Simulation summary

The (110) facet of Zr₄FeGa (P4/mcc, No. 124) (4.6 Å thin film) was studied in HSE06, where its density of states within about 0.2 eV of the Fermi level equals 0.870 states/eV per atom.

La₆AgIn₅ (Cmmm, No. 65) was studied in optPBE-vdW (remark: doubtful: it includes the strain energy of another functional's geometry), where its formation energy equals -0.48 eV/atom.

Sc8AgGa2 (C2/m) was studied in PBEsol, where its formation energy equals -0.27 eV/atom.

A slab model of the (100) surface of Ti₂C (around 10 angstroms thick, outermost titanium swapped out for zirconium) was studied in r²SCAN, where its density of states within about 0.2 eV of the Fermi level equals 0.636 states/eV per atom, its spin polarisation near the Fermi level equals 6.84 % and its largest spin moment on one atom equals 0.242 μB.

The (11-20) surface of Hf2CBi (P63/mmc) (5.1 Å film) was studied in r²SCAN, where its density of states within about 0.2 eV of the Fermi level equals 0.520 states/eV per atom.

Within HSE06, the neutral point defect V_Co (site 1 of 2) in MgCo (Fd3̄m, No. 227) (24-site supercell) is found to have a density of states within about 0.4 eV of the Fermi level of 0.308 states/eV per atom, a spin polarisation near the Fermi level of -8.07 %, a net spin moment of the cell of 20.62 μB and a largest spin moment on one atom of 2.144 μB.

RhPt₂B (Pmmn, No. 59) was studied in HSE06, where its theoretical band gap equals 0.00 eV.

Within HSE06, Ti5W (Cmmm) is found to have a theoretical band gap of 0.00 eV.

Within rMS-RPBEl, the (100) surface of SrPt2SnAs (P21/m) (9.1 Å film) (remark: doubtful: it includes the strain energy of another functional's geometry) is found to have a surface energy of 0.67 J/m2.

Within r2SCAN+rVV10, the point defect Bi_Mo in MoO₃-II (P2₁/m, No. 11) (1 of 8 replaced) is found to have a lattice constant a of 3.897 Å, a lattice constant b of 3.728 Å, a lattice constant c of 7.108 Å, a mean distance from the doped site to its 4 nearest neighbours of 2.043 Å and a change in volume per atom of 1.501 %.

Within r2SCAN+rVV10, As substituting for Si (site 4 of 4) in Co5Ni3Si4 (Pm) (1 in 8) is found to have a density of states within about 0.4 eV of the Fermi level of 0.755 states/eV per atom.

Within SevenNet-0 (machine-learned potential), the neutral point defect V_H (site 2 of 5) in InNH₅OF₄ (P1̄, No. 2) (relative to the pure elements, supercell of 24 atoms) is found to have a formation energy of 3.40 eV.

Within EAM (force field), Co₅Pt₂Pd (R3m, No. 160) is found to have a shear modulus (Hill average) of 61.08 GPa, a Young's modulus (Hill average) of 165.9 GPa, an elastic constant C11 of 302.1 GPa, an elastic constant C12 of 158.6 GPa, an elastic constant C13 of 133.9 GPa and an elastic constant C33 of 298.0 GPa.

The (111) facet of YbIn₃ (Pm3̄m, No. 221) (10.5 Å thin film) was studied in HSE06, where its work function equals 3.83 eV.

skutterudite LaOs₄As₁₂ was studied in optB88-vdW, where its density of states within about 0.4 eV of the Fermi level equals 0.581 states/eV per atom.

Within LDA, Ca₂RhN₂ (I4/mmm, No. 139) (remark: doubtful: it includes the strain energy of another functional's geometry) is found to have a formation energy of -0.81 eV/atom.

Within PBEsol, Al₇BSb₈ (Imm2, No. 44) (remark: doubtful: the gap is so narrow that the bands may be inverted) is found to have a hole mass (harmonic mean over directions) of 0.316 m_e.

Within r2SCAN+rVV10, the neutral point defect Ag_Co (next to 4 Ag, 6 Co and 2 Ni) in Co₄Ni₃Ag (P2/m, No. 10) (32-site supercell) is found to have a density of states within about 0.4 eV of the Fermi level of 0.853 states/eV per atom, a spin polarisation near the Fermi level of -68.58 %, a net spin moment of the cell of 36.43 μB and a largest spin moment on one atom of 2.032 μB.

The (110) facet of MgMnAu₂ (P4/mmm, No. 123) (11.3 Å thin film) was studied in mBEEF (remark: doubtful: it includes the strain energy of another functional's geometry), where its surface energy equals 0.98 J/m2.

Zr5Se3S (Cm) was studied in AM05 (remark: doubtful: it includes the strain energy of another functional's geometry), where its energy of mixing from Zr5Se4 and Zr5S4 in the I4/m structure equals 1.425 meV/atom.

The neutral point defect V_Np in NpSbTe (P4/nmm, No. 129) (24-site supercell) was studied in LDA (remark: doubtful), where its net spin moment of the cell equals 24.88 μB.

Within N12, the (100) facet of LaPdAuGe₂ (P4/nmm, No. 129) (8.8 Å thin film) is found to have a work function of 3.69 eV.

Within OFR2, PbTaNbV₂O₁₁ (R3m, No. 160) is found to have a median energy of the optical transitions of 5.744 eV.

Within r²SCAN, InCrO₃ (R3̄, No. 148) is found to have a formation energy of -2.09 eV/atom.

The point defect Ni_Si (site 2 of 3) in SrSi₆ (Cmcm, No. 63) (1 of 36 replaced) was studied in r²SCAN, where its substitution energy equals -1.50 eV.

Fe substituting for Ru (site 1 of 2) in Ru4RhAl5 (P4/mmm) (1 in 16) was studied in PBEsol, where its substitution energy equals 0.68 eV.

Within r²SCAN, the (10-10) surface of LaC8 (P6/mmm) (8.6 Å film) is found to have a mean distance to the nearest neighbour of 1.544 Å, a distance between the film's outermost nuclei of 8.190 Å and a shortest distance between two atoms of 1.420 Å.

Within HISS, the point defect Ni_Au (site 2 of 3) in Ba₂Au₄Ga₃Sn (C222, No. 21) (1 of 12 replaced) is found to have a density of states within about 0.4 eV of the Fermi level of 0.351 states/eV per atom.

Rb2NbO3F (I4mm) was studied in LDA, where its hole mass (harmonic mean over directions) equals 1.614 m_e.

MgY2S3 (I4/mmm) was studied in PBEsol, where its lowest optical phonon at the zone centre (negative if imaginary) equals 89.12 cm⁻¹.

Within PBEsol, the neutral point defect V_Pd in Ca₂Pd₂Cu (Immm, No. 71) (30-site supercell) is found to have a density of states within about 0.4 eV of the Fermi level of 0.386 states/eV per atom.

The (010) facet of Cu₂SiTe₃ (Fdd2, No. 43) (12.5 Å thin film) was studied in HSE06, where its theoretical band gap equals 0.50 eV.